Q: What does r²SCAN+rVV10 give for one Sr atom on defect-free freestanding single-layer 1H-MoS<sub>2</sub> (remark: this method missed its lab check)?
A: The energy relative to bulk Sr (at its deepest site) is 0.22 eV.